Relaxed structures from a DFT study of interstitial P in MgZnO2 (Pmc21)

They can include metastable forms and reference structures, such as a clean host or a free molecule. Learned potentials proposed many of the starting structures, and made any amorphous part.

A periodic cell (Mg16O32PZn16, charge +2, atomic moments summing to 0.7 μB), relaxed in r2SCAN with forces of up to 0.44 eV/Å left:
65
Lattice="-6.5291 5.614 5.1527 -6.5291 5.614 -5.1527 -6.5291 -5.614 5.1527" pbc="T T T"
Mg -6.503 4.466 -2.71
Mg -9.775 4.666 -2.577
O -4.876 3.728 -1.981
O -8.154 3.753 -2.01
O -9.985 6.484 -1.821
Mg -9.708 0.938 -0.071
Mg -3.187 0.915 -0.013
Mg -6.45 0.974 -0.027
Zn -11.412 3.705 -0.028
Zn -8.149 3.695 -0.038
Zn -4.877 3.729 -0.021
Mg -13.054 6.594 0.04
Zn -11.344 9.285 -0.04
Mg -9.888 6.415 0.164
O -11.373 1.802 0.508
O -6.518 4.684 0.509
O -12.992 10.211 0.498
O -8.099 1.825 0.571
O -4.791 1.854 0.577
O -13.036 4.688 0.599
O -11.423 7.461 0.644
O -9.777 4.573 0.669
P -13.741 1.96 2.03
Zn -11.144 2.019 2.44
Zn -5.008 1.845 2.534
Zn -8.137 1.859 2.546
Mg -6.522 4.596 2.468
Mg -9.819 -0.944 2.603
Mg -6.483 -0.916 2.62
Mg -13.078 4.673 2.599
Mg -9.747 4.652 2.627
Zn -14.684 7.475 2.581
Zn -11.391 7.464 2.617
O -13.074 0.792 2.917
O -8.142 -1.882 3.11
O -8.126 3.727 3.143
O -4.849 3.741 3.109
O -16.393 6.658 3.13
O -4.882 -1.847 3.159
O -9.768 0.923 3.175
O -6.564 0.925 3.231
O -11.407 3.786 3.184
O -9.706 6.547 3.161
O -13.029 6.552 3.169
O -14.836 4.196 3.417
Zn -15.46 2.403 3.477
Mg -6.278 -4.873 4.878
Zn -8.119 -1.684 5.042
Mg -13.071 0.923 5.071
Mg -9.793 0.99 5.128
Zn -8.136 3.698 5.121
Zn -11.383 3.773 5.166
Zn -14.642 3.969 5.395
O -14.744 1.903 5.516
O -11.467 1.862 5.619
O -9.757 -0.919 5.704
O -7.872 -4.019 5.766
O -8.171 1.844 5.754
O -16.369 4.73 5.816
O -9.736 4.69 5.754
O -12.956 4.752 5.824
Zn -14.662 1.874 7.614
Zn -11.445 1.957 7.6
Mg -9.881 -0.768 7.655
O -13.047 0.891 8.126

A periodic cell (Mg16O32PZn16, charge +1), relaxed in r2SCAN with forces of up to 0.26 eV/Å left:
65
Lattice="-6.5291 5.614 5.1527 -6.5291 5.614 -5.1527 -6.5291 -5.614 5.1527" pbc="T T T"
O -6.336 5.39 -3.923
O -8.127 3.753 -2.038
O -9.777 6.506 -2.049
O -4.876 3.696 -1.938
Mg -6.482 4.806 -1.945
Mg -6.543 0.912 -0.063
Mg -9.666 6.436 -0.1
Zn -11.032 8.972 -0.056
Mg -9.839 0.925 -0.01
Mg -3.306 0.941 0.006
Zn -8.195 3.618 -0.005
Zn -4.84 3.661 0.044
Zn -11.449 3.808 -0.045
O -6.535 4.691 0.447
O -8.174 1.769 0.536
O -9.762 4.624 0.502
P -13.127 9.679 0.497
O -4.946 1.818 0.599
O -11.406 1.945 0.561
O -13.107 4.666 0.583
O -11.3 7.168 0.575
Mg -9.903 4.688 2.44
Mg -3.266 -0.993 2.525
Zn -8.207 1.755 2.509
Mg -13.119 4.646 2.543
Mg -6.605 4.606 2.489
Zn -14.708 7.476 2.54
Zn -11.443 7.456 2.546
Mg -9.829 -0.981 2.551
Mg -6.557 -0.968 2.561
Zn -4.921 1.788 2.565
Zn -14.677 1.877 2.553
Zn -11.48 1.882 2.554
O -8.298 3.684 2.9
O -4.918 -1.855 3.137
O -11.474 3.774 3.125
O -13.085 6.522 3.122
O -8.19 -1.865 3.161
O -9.862 0.886 3.158
O -6.563 0.902 3.178
O -4.961 3.713 3.179
O -14.75 3.759 3.155
O -16.332 6.534 3.18
O -9.827 6.492 3.2
O -13.086 1.123 3.418
Zn -8.606 3.66 4.818
Mg -6.561 -4.358 5.071
Zn -8.231 -1.817 5.139
Mg -9.844 0.922 5.129
Mg -6.53 0.909 5.142
Zn -14.658 3.72 5.12
Zn -11.536 3.727 5.096
Mg -13.059 1.057 5.347
O -8.241 -3.695 5.721
O -8.195 1.846 5.678
O -16.31 4.653 5.73
O -9.933 4.686 5.722
O -9.843 -0.907 5.791
O -14.744 1.877 5.798
O -11.388 1.896 5.788
O -13.099 4.689 5.751
Mg -9.84 -0.943 7.745
Zn -14.777 1.864 7.767
Zn -11.409 1.879 7.754
O -13.083 0.875 8.29

A periodic cell (Mg16O32PZn16, charge +2, atomic moments summing to 0.7 μB), relaxed in r2SCAN:
65
Lattice="-6.5291 5.614 5.1527 -6.5291 5.614 -5.1527 -6.5291 -5.614 5.1527" pbc="T T T"
Mg -6.584 4.613 -2.507
O -8.233 3.695 -1.898
O -9.795 6.5 -1.937
O -4.987 3.71 -1.848
Mg -9.519 1.572 -0.629
Zn -11.415 4.137 -0.07
Zn -11.774 9.188 -0.056
Mg -13.077 0.85 0.025
Mg -3.264 0.963 -0.001
Mg -9.79 6.647 0.017
Mg -6.546 0.974 0.058
Zn -4.998 3.68 0.143
Zn -8.085 3.884 0.082
O -11.111 1.107 0.615
O -4.886 1.824 0.634
O -8.119 2.012 0.612
O -13.068 4.709 0.617
O -9.775 4.757 0.614
O -11.48 7.415 0.611
O -6.5 4.805 0.662
O -13.236 10.255 0.676
P -10.42 -0.351 0.891
Zn -14.458 7.562 2.411
Mg -6.566 -0.973 2.555
Mg -3.274 -0.967 2.562
Zn -14.705 1.8 2.567
Zn -4.885 1.838 2.595
Zn -8.192 1.867 2.594
Mg -16.303 4.664 2.598
Mg -13.042 4.675 2.571
Mg -9.785 4.685 2.576
Mg -6.534 4.694 2.6
Zn -11.419 7.492 2.622
O -16.306 6.667 2.659
Zn -11.376 1.829 2.876
O -14.65 3.695 3.037
O -6.532 0.895 3.132
O -11.416 3.744 3.084
O -8.161 3.78 3.121
O -8.149 -1.867 3.242
O -4.901 -1.893 3.224
O -13.049 0.89 3.165
O -4.907 3.75 3.175
O -13.058 6.516 3.231
O -9.796 6.541 3.184
Mg -9.828 -0.92 3.407
O -9.743 1.023 3.467
Zn -14.487 3.689 5.001
O -15.824 5.216 4.955
Mg -6.566 0.929 5.073
Mg -13.102 0.996 5.134
Zn -11.424 3.818 5.092
Zn -8.285 3.764 5.069
Zn -8.104 -1.96 5.25
Mg -9.796 1.046 5.508
O -9.796 -0.958 5.639
O -8.075 1.928 5.664
O -11.522 1.955 5.669
O -8.123 -3.819 5.75
O -14.708 1.933 5.756
O -13.03 4.708 5.757
O -9.836 4.716 5.762
Zn -11.578 1.906 7.619
Zn -14.718 1.902 7.759
O -13.069 0.938 8.384

A periodic cell (Mg16O32PZn16, charge +5), relaxed in HSE06 with forces of up to 0.23 eV/Å left:
65
Lattice="-6.5291 5.614 5.1527 -6.5291 5.614 -5.1527 -6.5291 -5.614 5.1527" pbc="T T T"
Mg -9.751 4.748 -2.564
O -7.751 4.159 -2.165
O -5.306 4.157 -2.158
O -9.793 6.587 -1.939
P -6.53 4.898 -1.559
Zn -11.156 9.418 -0.29
Mg -6.53 0.957 0.014
Zn -11.468 3.775 0.02
O -6.532 4.716 0.009
Mg -9.835 6.675 0.015
Mg -9.829 0.986 0.066
Mg -3.23 0.986 0.068
Zn -8.343 3.72 0.535
Zn -4.714 3.718 0.519
O -11.464 1.89 0.626
O -8.157 1.872 0.554
O -4.903 1.872 0.553
O -9.858 4.816 0.616
O -13.059 4.743 0.654
O -11.564 7.698 0.709
Mg -13.059 8.97 1.429
Mg -6.529 -0.962 2.61
Mg -9.836 -0.865 2.591
Zn -8.143 1.763 2.557
Zn -4.916 1.766 2.557
Zn -14.769 1.954 2.579
Zn -11.348 1.954 2.578
Mg -13.059 4.636 2.607
Mg -16.23 4.721 2.576
Mg -9.89 4.723 2.579
Zn -14.757 7.235 2.625
Zn -11.361 7.237 2.625
O -8.222 3.747 2.883
O -4.836 3.745 2.887
Mg -6.528 4.658 3.104
O -8.23 -1.784 3.21
O -4.828 -1.785 3.21
O -6.529 0.925 3.205
O -9.794 0.975 3.215
O -14.676 3.774 3.214
O -11.442 3.773 3.215
O -13.059 6.596 3.172
O -13.058 0.787 3.332
O -16.351 6.549 3.256
O -9.767 6.551 3.258
Zn -8.432 3.803 4.861
Mg -6.53 -4.581 5.075
Mg -6.53 0.926 5.133
O -6.531 4.638 5.123
Zn -8.119 -1.839 5.172
Mg -9.754 1.062 5.169
Zn -14.656 3.798 5.199
Zn -11.463 3.797 5.199
O -8.125 -3.724 5.779
O -9.731 -0.798 5.766
Mg -13.059 1.116 5.786
O -14.776 1.939 5.802
O -11.342 1.938 5.802
O -16.326 4.733 5.781
O -13.059 4.737 5.801
O -9.792 4.731 5.778
O -8.025 2.083 5.861
Zn -14.772 1.995 7.777
Zn -11.346 1.995 7.777
O -13.059 0.974 8.051

A periodic cell (Mg16O32PZn16, charge +4, net moment 1 μB), relaxed in HSE06 with forces of up to 0.19 eV/Å left:
65
Lattice="-6.5291 5.614 5.1527 -6.5291 5.614 -5.1527 -6.5291 -5.614 5.1527" pbc="T T T"
Mg -9.752 4.746 -2.556
O -7.751 4.187 -2.183
O -5.307 4.187 -2.179
O -9.792 6.585 -1.932
P -6.53 4.921 -1.575
Zn -11.15 9.416 -0.294
Mg -6.53 0.95 0.02
Zn -11.464 3.773 0.018
O -6.531 4.73 -0.007
Mg -9.843 6.675 0.022
Mg -9.831 0.981 0.067
Mg -3.228 0.981 0.067
Zn -8.327 3.724 0.543
Zn -4.732 3.723 0.535
O -11.467 1.886 0.624
O -8.16 1.864 0.555
O -4.9 1.863 0.555
O -9.862 4.813 0.613
O -13.058 4.735 0.653
O -11.564 7.699 0.709
Mg -13.059 8.974 1.423
Mg -6.529 -0.965 2.614
Mg -9.835 -0.867 2.599
Zn -8.142 1.761 2.559
Zn -4.917 1.763 2.559
Zn -14.771 1.95 2.577
Zn -11.346 1.95 2.577
Mg -13.059 4.636 2.607
Mg -16.224 4.721 2.572
Mg -9.894 4.722 2.573
Zn -14.756 7.255 2.647
Zn -11.362 7.256 2.646
O -8.223 3.746 2.873
O -4.835 3.745 2.876
Mg -6.529 4.659 3.096
O -8.227 -1.789 3.208
O -4.831 -1.789 3.207
O -6.529 0.917 3.212
O -9.796 0.972 3.221
O -14.675 3.768 3.213
O -11.443 3.768 3.213
O -13.059 6.577 3.185
O -13.059 0.814 3.334
O -16.359 6.539 3.261
O -9.759 6.54 3.261
Zn -8.437 3.802 4.857
Mg -6.53 -4.587 5.067
Mg -6.53 0.922 5.141
O -6.53 4.638 5.116
Zn -8.123 -1.841 5.171
Mg -9.745 1.062 5.176
Zn -14.66 3.801 5.198
Zn -11.458 3.8 5.198
O -8.122 -3.727 5.776
O -9.727 -0.801 5.764
Mg -13.059 1.117 5.781
O -14.777 1.939 5.798
O -11.341 1.939 5.798
O -16.323 4.733 5.79
O -13.059 4.729 5.807
O -9.795 4.732 5.788
O -8.024 2.085 5.861
Zn -14.776 1.988 7.776
Zn -11.341 1.988 7.776
O -13.059 0.977 8.049

A periodic cell (Mg16O32PZn16, charge +3), relaxed in HSE06 with forces of up to 0.16 eV/Å left:
65
Lattice="-6.5291 5.614 5.1527 -6.5291 5.614 -5.1527 -6.5291 -5.614 5.1527" pbc="T T T"
Mg -9.714 4.753 -2.559
O -7.746 4.114 -2.228
O -5.304 4.103 -2.244
O -9.759 6.591 -1.922
P -6.519 5.109 -1.757
Zn -11.149 9.423 -0.232
Mg -9.796 0.991 0.025
Mg -6.529 0.976 0.039
Mg -3.265 0.993 0.024
Zn -11.441 3.803 -0.022
Mg -9.805 6.658 0.045
Mg -13.059 0.956 0.092
O -11.402 1.934 0.535
Zn -8.176 3.806 0.538
O -8.165 1.893 0.551
O -4.895 1.895 0.553
Zn -4.886 3.808 0.564
O -13.06 4.744 0.629
O -9.831 4.785 0.602
O -11.549 7.669 0.721
O -6.536 4.592 1.063
Mg -13.063 8.959 1.422
O -13.055 0.698 2.37
Zn -14.776 1.961 2.491
Zn -11.339 1.962 2.492
Mg -9.87 -0.862 2.586
Mg -6.53 -0.938 2.591
Zn -8.174 1.796 2.556
Zn -4.885 1.791 2.559
Mg -16.218 4.714 2.572
Mg -13.056 4.674 2.591
Mg -9.9 4.719 2.565
Zn -14.743 7.359 2.691
Zn -11.374 7.387 2.701
O -8.318 3.701 3.02
O -4.748 3.701 3.017
Mg -6.535 4.637 3.025
O -8.236 -1.761 3.167
O -4.823 -1.76 3.166
O -6.53 0.949 3.186
O -9.828 0.974 3.228
O -14.647 3.757 3.2
O -11.466 3.758 3.2
O -16.336 6.564 3.218
O -13.057 6.609 3.193
O -9.786 6.568 3.215
Zn -8.449 3.811 4.919
Zn -8.151 -1.812 5.132
Mg -6.529 0.937 5.123
O -6.533 4.568 5.1
Mg -9.786 1.04 5.194
Zn -14.63 3.748 5.195
Zn -11.486 3.751 5.196
O -8.187 -3.681 5.688
O -9.757 -0.829 5.761
Mg -13.057 0.864 5.801
O -14.706 1.895 5.813
O -11.408 1.897 5.813
O -16.276 4.743 5.778
O -13.059 4.74 5.784
O -9.842 4.746 5.786
O -8.04 2.056 5.875
Zn -14.71 1.975 7.819
Zn -11.407 1.977 7.818
O -13.058 1.028 8.271

A periodic cell (Mg16O32PZn16, charge +2, net moment 1 μB), relaxed in HSE06 with forces of up to 0.16 eV/Å left:
65
Lattice="-6.5291 5.614 5.1527 -6.5291 5.614 -5.1527 -6.5291 -5.614 5.1527" pbc="T T T"
Mg -6.558 4.775 -2.562
O -8.119 3.815 -1.982
O -9.834 6.512 -1.966
Zn -11.575 9.319 -0.108
Mg -13.065 0.924 0.02
Mg -6.509 0.933 -0.004
Mg -3.257 0.923 0.002
Mg -9.775 0.953 0.026
Zn -11.417 3.783 0.01
Zn -8.171 3.805 -0.016
Mg -9.797 6.578 -0.012
Zn -4.85 3.777 0.318
O -8.117 1.914 0.464
O -4.886 1.865 0.519
O -11.44 1.871 0.594
O -13.064 4.717 0.56
O -9.792 4.722 0.634
O -6.522 4.72 0.593
O -11.426 7.504 0.647
O -13.068 10.292 0.647
Mg -9.514 -1.558 1.955
O -9.311 0.407 2.394
Zn -7.952 1.922 2.424
Zn -4.893 1.798 2.528
Zn -14.816 1.853 2.497
Zn -11.79 2.06 2.506
Mg -13.099 4.689 2.5
Zn -11.41 7.088 2.501
Mg -6.545 -0.973 2.628
Mg -3.264 -0.963 2.576
Mg -9.786 4.582 2.59
Mg -6.572 4.625 2.564
Zn -14.624 7.569 2.672
Mg -16.326 4.574 2.928
O -14.606 3.689 3.089
O -4.994 3.663 3.097
O -16.32 6.577 3.062
O -8.119 -2.008 3.187
O -4.888 -1.828 3.206
O -11.118 -1.113 3.194
O -6.5 0.905 3.18
O -13.231 0.978 3.247
O -8.176 3.679 3.178
O -11.478 3.817 3.183
O -13.057 6.523 3.193
O -9.775 6.473 3.189
P -10.434 0.335 3.475
Zn -14.471 3.665 4.986
Mg -6.566 0.969 5.133
Zn -8.196 -1.869 5.173
Mg -13.106 0.996 5.22
Zn -11.418 3.73 5.194
Zn -8.185 3.711 5.181
O -16.309 4.563 5.248
O -8.165 -3.781 5.702
O -14.756 1.919 5.83
O -8.146 1.867 5.82
O -13.06 4.702 5.799
O -9.795 4.68 5.759
O -11.51 1.9 5.878
O -9.748 -1.021 6.038
Mg -9.823 0.919 5.984
Zn -14.617 1.738 7.811
Zn -11.523 1.931 7.865
O -13.033 0.819 8.388

A periodic cell (Mg16O32PZn16, charge +1), relaxed in HSE06 with forces of up to 0.15 eV/Å left:
65
Lattice="-6.5291 5.614 5.1527 -6.5291 5.614 -5.1527 -6.5291 -5.614 5.1527" pbc="T T T"
Mg -6.459 4.659 -2.712
O -4.53 3.815 -2.649
Mg -9.759 4.65 -2.556
O -8.071 3.811 -1.991
O -9.78 6.517 -1.946
Zn -11.806 9.298 -0.35
Mg -3.252 0.914 -0.008
Mg -13.076 0.976 0.034
Mg -9.779 1.191 0.015
Zn -11.455 3.82 0.048
Zn -8.147 3.848 -0.019
Mg -9.788 6.557 0.016
Mg -6.562 0.943 0.055
Zn -4.884 3.652 0.541
O -6.459 4.689 0.545
O -11.504 7.394 0.48
O -13.222 10.322 0.51
O -4.883 1.773 0.61
O -11.464 1.932 0.609
O -8.109 2.002 0.583
O -9.799 4.698 0.624
O -13.079 4.711 0.735
O -9.517 -0.17 1.377
Mg -6.639 4.77 2.51
Zn -11.415 7.36 2.463
Mg -6.54 -0.976 2.579
Zn -4.914 1.712 2.621
Zn -14.661 1.814 2.645
Zn -11.361 1.909 2.596
Zn -8.203 1.914 2.57
Mg -16.299 4.664 2.615
Mg -9.821 4.662 2.585
Mg -13.081 4.676 2.693
Zn -14.633 7.534 2.674
O -4.973 3.729 2.863
O -12.972 0.879 3.128
O -4.882 -1.811 3.221
O -6.6 0.894 3.179
O -11.447 3.785 3.207
O -8.174 3.798 3.15
O -16.309 6.536 3.198
O -9.8 6.543 3.173
O -13.018 6.573 3.241
O -8.075 -1.889 3.344
O -14.721 3.723 3.26
Mg -9.599 -0.685 3.398
O -9.784 1.227 3.549
Mg -12.933 0.899 5.086
Zn -8.279 3.721 5.118
Mg -6.616 0.9 5.156
Zn -14.551 3.481 5.238
Zn -11.443 3.748 5.176
Zn -8.04 -1.97 5.299
Mg -9.806 1.132 5.47
O -9.779 -0.885 5.638
O -8.192 -3.799 5.83
O -14.573 1.604 5.751
O -13.097 4.664 5.762
O -9.842 4.685 5.787
O -11.491 1.918 5.884
O -8.111 1.911 5.87
P -16.673 4.024 6.213
Zn -14.712 1.91 7.718
Zn -11.486 1.919 7.848
O -13.085 0.951 8.387

A periodic cell (Mg16O32PZn16, net moment 1 μB), relaxed in HSE06:
65
Lattice="-6.5291 5.614 5.1527 -6.5291 5.614 -5.1527 -6.5291 -5.614 5.1527" pbc="T T T"
O -6.507 5.504 -3.794
O -9.757 6.489 -2.036
O -8.186 3.723 -1.935
O -4.914 3.715 -1.929
Mg -6.548 4.805 -1.947
Zn -11.083 9.125 -0.197
Mg -6.553 0.902 -0.081
Mg -9.719 6.481 -0.072
Mg -9.82 0.918 -0.011
Mg -3.284 0.919 -0.011
Zn -11.423 3.813 -0.036
Zn -8.22 3.638 0.06
Zn -4.88 3.64 0.065
P -13.081 9.834 0.442
O -11.391 1.95 0.548
O -6.551 4.673 0.521
O -11.348 7.296 0.532
O -8.166 1.771 0.556
O -4.938 1.771 0.554
O -13.083 4.678 0.566
O -9.782 4.67 0.572
Mg -9.854 -0.999 2.527
Mg -6.554 -0.972 2.547
Mg -3.255 -0.997 2.532
Zn -8.206 1.757 2.525
Zn -4.899 1.755 2.522
Zn -11.51 1.852 2.547
Mg -13.082 4.653 2.526
Mg -9.86 4.67 2.514
Zn -14.704 7.496 2.509
Zn -11.455 7.491 2.512
Zn -14.654 1.855 2.552
Mg -6.553 4.582 2.583
O -8.264 3.664 2.99
O -4.84 3.663 2.985
O -8.194 -1.853 3.144
O -4.915 -1.852 3.144
O -9.877 0.873 3.115
O -14.703 3.755 3.126
O -11.46 3.754 3.124
O -13.082 6.526 3.103
O -6.552 0.891 3.163
O -16.32 6.516 3.18
O -9.838 6.511 3.181
O -13.083 1.142 3.505
Zn -8.559 3.536 4.96
Mg -6.548 -4.366 5.071
Zn -8.212 -1.807 5.117
Mg -9.906 0.872 5.081
Mg -6.552 0.936 5.132
Zn -14.648 3.707 5.096
Zn -11.522 3.706 5.094
Mg -13.08 1.027 5.42
O -8.237 -3.674 5.705
O -9.846 -0.939 5.728
O -8.279 1.701 5.679
O -16.251 4.658 5.717
O -13.085 4.676 5.735
O -9.927 4.664 5.724
O -14.761 1.881 5.806
O -11.399 1.881 5.804
Mg -9.774 -0.941 7.671
Zn -14.777 1.876 7.766
Zn -11.384 1.878 7.765
O -13.079 0.904 8.271

A periodic cell (Mg16O32PZn16, charge -1), relaxed in HSE06 with forces of up to 0.15 eV/Å left:
65
Lattice="-6.5291 5.614 5.1527 -6.5291 5.614 -5.1527 -6.5291 -5.614 5.1527" pbc="T T T"
Mg -6.531 4.704 -2.581
O -8.186 3.822 -2.043
O -4.933 3.773 -1.966
O -9.836 6.595 -2.04
O -8.181 1.062 -0.396
Mg -10.063 0.834 -0.215
Mg -6.299 0.83 -0.221
Zn -8.187 4.143 -0.097
Mg -9.834 6.749 -0.087
Mg -3.225 0.972 -0.004
Zn -11.382 3.754 0.013
Zn -4.986 3.752 0.018
Zn -11.522 9.379 -0.036
Mg -13.028 6.532 0.291
O -11.518 1.854 0.551
O -4.848 1.852 0.551
O -13.077 4.598 0.609
O -9.896 4.939 0.57
O -6.475 4.938 0.567
O -11.419 7.571 0.602
O -13.094 10.352 0.616
P -8.176 2.165 0.901
Zn -11.324 1.849 2.537
Zn -5.052 1.848 2.537
Mg -13.052 4.556 2.542
Mg -9.775 4.664 2.53
Mg -6.594 4.663 2.528
Mg -9.84 -0.906 2.617
Mg -6.53 -0.903 2.615
Mg -3.31 -0.908 2.571
Zn -14.714 1.909 2.563
Zn -11.318 7.544 2.552
Zn -14.711 7.442 2.757
O -16.522 6.463 2.929
O -12.897 6.46 2.922
O -8.184 -1.829 3.118
O -13.064 0.98 3.115
Zn -8.186 1.734 3.098
O -11.391 3.737 3.136
O -4.979 3.736 3.137
O -4.908 -1.842 3.182
O -14.713 3.781 3.203
O -9.757 6.535 3.188
O -8.184 3.778 3.276
O -6.46 0.849 3.472
O -9.912 0.85 3.466
Mg -6.613 -4.642 5.149
Zn -8.186 -1.86 5.103
Mg -13.065 1.135 5.068
Zn -11.374 3.763 5.117
Zn -8.183 3.737 5.25
Zn -14.714 3.91 5.197
Mg -9.871 0.918 5.436
O -8.184 -3.717 5.746
O -14.714 1.972 5.698
O -9.821 -1.012 5.766
O -8.187 1.856 5.841
O -11.478 1.956 5.756
O -16.442 4.693 5.788
O -12.984 4.69 5.785
O -9.803 4.737 5.769
Mg -9.848 -1.057 7.7
Zn -14.713 1.902 7.672
Zn -11.577 1.927 7.707
O -13.141 0.919 8.341

A periodic cell (Mg16O32PZn16, charge +5), relaxed in DD-RSH-CAM with forces of up to 0.27 eV/Å left:
65
Lattice="-6.5291 5.614 5.1527 -6.5291 5.614 -5.1527 -6.5291 -5.614 5.1527" pbc="T T T"
Mg -9.771 4.765 -2.581
O -7.746 4.163 -2.181
O -5.311 4.162 -2.174
O -9.798 6.589 -1.927
P -6.53 4.888 -1.585
Zn -11.16 9.419 -0.282
Mg -6.53 0.944 0.023
Zn -11.46 3.783 0.019
O -6.532 4.721 -0.027
Mg -9.828 6.655 0.021
Mg -9.822 0.984 0.051
Mg -3.238 0.984 0.052
Zn -4.74 3.729 0.547
O -11.457 1.886 0.615
O -8.156 1.869 0.565
O -4.904 1.869 0.565
Zn -8.319 3.73 0.559
O -9.855 4.81 0.634
O -13.058 4.745 0.654
O -11.578 7.709 0.718
Mg -13.059 8.982 1.426
Mg -6.529 -0.952 2.614
Mg -9.817 -0.848 2.572
Zn -8.14 1.769 2.563
Zn -4.918 1.772 2.563
Zn -14.777 1.948 2.572
Zn -11.34 1.948 2.572
Mg -13.06 4.63 2.605
Mg -16.229 4.724 2.584
Mg -9.891 4.726 2.586
Zn -14.747 7.228 2.626
Zn -11.37 7.229 2.626
O -8.214 3.759 2.88
O -4.845 3.758 2.886
Mg -6.529 4.679 3.131
O -8.229 -1.778 3.207
O -4.829 -1.779 3.206
O -6.529 0.929 3.215
O -9.79 0.976 3.227
O -14.677 3.768 3.209
O -11.441 3.768 3.209
O -13.058 6.576 3.188
O -13.058 0.767 3.303
O -16.351 6.55 3.25
O -9.767 6.551 3.251
Zn -8.428 3.805 4.869
Mg -6.53 -4.589 5.092
Mg -6.529 0.925 5.136
O -6.53 4.629 5.123
Zn -8.127 -1.831 5.172
Mg -9.76 1.042 5.175
Zn -14.652 3.795 5.198
Zn -11.466 3.795 5.198
O -8.132 -3.728 5.768
O -9.735 -0.805 5.785
Mg -13.059 1.116 5.771
O -14.773 1.928 5.8
O -11.345 1.928 5.8
O -16.317 4.736 5.77
O -13.059 4.729 5.81
O -9.801 4.736 5.768
O -8.01 2.095 5.869
Zn -14.77 1.994 7.779
Zn -11.348 1.993 7.779
O -13.059 0.982 8.057

A periodic cell (Mg16O32PZn16, charge +4, net moment 1 μB), relaxed in DD-RSH-CAM with forces of up to 0.18 eV/Å left:
65
Lattice="-6.5291 5.614 5.1527 -6.5291 5.614 -5.1527 -6.5291 -5.614 5.1527" pbc="T T T"
Mg -9.768 4.762 -2.576
O -7.742 4.197 -2.208
O -5.317 4.196 -2.206
O -9.797 6.584 -1.922
P -6.53 4.916 -1.603
Zn -11.155 9.414 -0.286
Mg -6.53 0.941 0.031
Zn -11.456 3.781 0.017
O -6.531 4.743 -0.049
Mg -9.83 6.654 0.028
Mg -9.821 0.982 0.052
Mg -3.238 0.982 0.052
O -11.456 1.883 0.614
O -8.159 1.863 0.568
O -4.901 1.863 0.568
Zn -8.299 3.735 0.568
Zn -4.759 3.735 0.562
O -9.858 4.806 0.632
O -13.058 4.738 0.652
O -11.574 7.706 0.718
Mg -13.059 8.983 1.413
Mg -6.53 -0.957 2.617
Mg -9.82 -0.852 2.578
Zn -8.138 1.767 2.567
Zn -4.921 1.768 2.567
Zn -14.78 1.944 2.573
Zn -11.338 1.944 2.572
Mg -13.059 4.628 2.602
Mg -16.224 4.724 2.58
Mg -9.895 4.725 2.581
Zn -14.742 7.241 2.646
Zn -11.376 7.242 2.646
O -8.218 3.758 2.873
O -4.841 3.757 2.876
Mg -6.529 4.673 3.119
O -8.229 -1.783 3.204
O -4.83 -1.783 3.203
O -6.529 0.917 3.222
O -9.791 0.971 3.232
O -14.676 3.764 3.208
O -11.442 3.764 3.208
O -13.059 6.551 3.203
O -13.059 0.799 3.301
O -16.355 6.54 3.254
O -9.763 6.541 3.254
Zn -8.432 3.8 4.866
Mg -6.53 -4.588 5.089
Mg -6.53 0.923 5.145
O -6.53 4.635 5.114
Zn -8.131 -1.833 5.17
Mg -9.758 1.04 5.181
Zn -14.656 3.798 5.197
Zn -11.462 3.798 5.197
O -8.132 -3.732 5.767
O -9.731 -0.808 5.784
Mg -13.059 1.116 5.772
O -14.771 1.931 5.799
O -11.346 1.931 5.799
O -16.315 4.738 5.776
O -13.058 4.724 5.816
O -9.802 4.738 5.775
O -8.014 2.092 5.87
Zn -14.772 1.986 7.78
Zn -11.346 1.985 7.78
O -13.059 0.98 8.064

A periodic cell (Mg16O32PZn16, charge +3), relaxed in DD-RSH-CAM with forces of up to 0.22 eV/Å left:
65
Lattice="-6.5291 5.614 5.1527 -6.5291 5.614 -5.1527 -6.5291 -5.614 5.1527" pbc="T T T"
Mg -9.73 4.763 -2.597
O -7.745 4.128 -2.306
O -5.311 4.122 -2.316
O -9.758 6.58 -1.922
P -6.525 5.077 -1.808
Zn -11.157 9.43 -0.237
Mg -9.783 0.999 0.016
Mg -6.53 0.976 0.047
Mg -3.277 0.999 0.016
Zn -11.429 3.805 -0.021
Mg -9.782 6.634 0.037
Mg -13.059 0.968 0.113
O -11.387 1.93 0.531
O -8.162 1.888 0.576
O -4.898 1.888 0.577
Zn -8.173 3.805 0.629
Zn -4.889 3.805 0.642
O -13.059 4.746 0.624
O -9.837 4.788 0.634
O -11.557 7.676 0.716
O -6.533 4.629 1.084
Mg -13.062 8.956 1.389
O -13.056 0.706 2.381
Zn -14.776 1.957 2.485
Zn -11.34 1.959 2.485
Mg -9.855 -0.852 2.553
Mg -6.53 -0.939 2.591
Zn -8.168 1.792 2.578
Zn -4.891 1.789 2.579
Mg -16.206 4.723 2.59
Mg -13.057 4.663 2.581
Mg -9.911 4.725 2.586
Zn -14.73 7.348 2.668
Zn -11.388 7.363 2.672
O -8.323 3.71 3.011
O -4.739 3.71 3.007
Mg -6.533 4.656 3.028
O -8.24 -1.756 3.163
O -4.818 -1.755 3.163
O -6.53 0.932 3.204
O -9.831 0.965 3.228
O -14.643 3.756 3.198
O -11.471 3.757 3.199
O -16.325 6.57 3.22
O -13.057 6.588 3.204
O -9.795 6.572 3.219
Zn -8.435 3.814 4.918
Zn -8.16 -1.808 5.133
Mg -6.528 0.937 5.129
O -6.531 4.577 5.086
Mg -9.809 1.016 5.187
Zn -14.625 3.747 5.195
Zn -11.492 3.747 5.196
O -8.201 -3.683 5.684
O -9.752 -0.827 5.79
Mg -13.059 0.871 5.789
O -14.709 1.89 5.819
O -11.408 1.89 5.819
O -16.269 4.749 5.754
O -13.059 4.74 5.79
O -9.849 4.751 5.758
O -8.032 2.059 5.87
Zn -14.707 1.969 7.827
Zn -11.41 1.97 7.827
O -13.058 1.033 8.312
